DFT results

## hydroxylated α-cristobalite SiO2(101) with 4.9 single silanols per nm², reaction O-Hf(NEtMe)3* + H2 → O-HfH(NEtMe)2* + HNEtMe (co-reactant's ligand exchange; following O-H* + Hf(NEtMe)4 → O-Hf(NEtMe)3* + HNEtMe; the grafted Hf is bonded to one O and one OH of the surface), 1.63 nm² cell
ωB97M-V//r2SCAN+rVV10 results
remark: r2SCAN+rVV10 missed its lab check on barriers; a lower path may exist
barrier height referenced to the adsorbed state: 1.14 eV
ETS − E(separated reactants): 1.04 eV
Ea,rev (from adsorbed products): 0.58 eV
overall kinetic barrier for reaction and desorption (largest cumulative climb between any state and a later one): 1.16 eV

## otherwise hydrogen-covered silicon (001)-(2×1) surface with SB steps in the rebonded configuration, reaction Si3H8(g) → SiH(SiH3)2* + H* (dissociative adsorption) at the two atoms of the upper terrace's last dimer (bare Si and bare Si), 4.73 nm² cell
HSE06-D3(BJ)//r2SCAN+rVV10 results
remark: r2SCAN+rVV10 missed its lab check on barriers
barrier height referenced to the adsorbed state: 0.23 eV
ETS − E(separated reactants): -0.47 eV
barrier for the reverse reaction: 2.25 eV
energetic span δE, max(Ej − Ei) with state j after state i: 0.23 eV